{"compound": "tetragonal Mg-Pb compound MgPb", "space_group": "P4/mmm", "system": "+1.2% biaxial strain parallel to (001)", "method": "PBE", "average volume per atom [Å³ per atom]": 26.8}
{"compound": "tetragonal KBa2V2O7 (potassium barium vanadium oxide)", "space_group": "I4mm", "method": "PBE+U", "average volume per atom [Å³ per atom]": 14.1}